- In2Ga3P3As2 (#160), (11-20) in-plane biaxial strain of +1.5%: TASK computed smallest direct gap 0.903 eV